MACE-MPA-0 (machine-learned potential) predicts that orthorhombic Cd$_4$S$_3$Se [Pmm2, orthorhombic] (+1.6% equibiaxial strain in (001), other strain components zero) (remark: without LO-TO splitting) has a top optical phonon of 252 cm-1.
Experiment gives SiC (F-43m) a formation enthalpy of -62.7 kJ/mol (3C, 298 K). r²SCAN predicts that zinc blende SiC (remark: doubtful: it includes the strain energy of another functional's geometry) has an energy of formation of -0.4 eV/atom.
SevenNet-0 (machine-learned potential) gives Ce2O2S [P-3m1] a volume of 18 Å³/atom.
mBJ gives rhombohedral WMoS$_4$ [R3m, rhombohedral] a mean electron mass of 0.75 m_e.
PBE gives rhombohedral MgCdSn$_2$O$_6$ [R3, rhombohedral] (shear strain of +3.6% between the [11-20] and [0001] directions) a mean electron mass of 0.22 m_e.
PBEsol gives trigonal W$_2$Mo$_2$SeTe$_7$ [P3m1, trigonal] a calculated band gap of 0.6 eV.
Experimentally, PbSe (Fm-3m) has a density of 8.26 g/cm³ (rock salt) and a = 6.12 Å (cubic, 298 K). PBEsol gives rock salt PbSe a density of 8.364 g/cm³, a mean distance to the nearest neighbour of 3.051 Å, a lattice constant a of 6.102 Å and a mean distance from the Se site to its 6 nearest neighbours of 3.051 Å.
PBE gives orthorhombic Hf$_2$CoNi$_2$Si$_4$ [Imm2, orthorhombic] (at 10 gigapascals) a volume of 14 Å³/atom.
MACE-MPA-0 (machine-learned potential) gives SiGe [P-6m2] (+1.6% biaxial strain in the (0001) plane) a volume of 22 Å³/atom.
When Si3N4 (amorphous) is measured, the electron mass is 0.5 m_e (film, approximate value). PBE predicts that alpha-Si$_3$N$_4$ [P31c, trigonal] (-3% equibiaxial strain in (0001), other strain components zero) has a mean electron mass of 0.69 m_e.
r²SCAN gives orthorhombic Cu$_3$TaAs$_2$I$_2$ [Cmm2, orthorhombic] (ε$_{biax}$ = -0.75% in the (010) plane) (remark: doubtful) a mean electron mass of 0.93 m_e.
PBEsol predicts that trigonal MnSiSb$_2$ [P3m1, trigonal] (ε$_{biax}$ = -1.5% in the (0001) plane) has a density of states within about 0.2 eV of the Fermi level of 0.480 states/eV per atom, a mean Fermi velocity of 4.082 10⁵ m/s, a spin polarisation near the Fermi level of -41.90 % and a largest spin moment on one atom of 3.200 μB.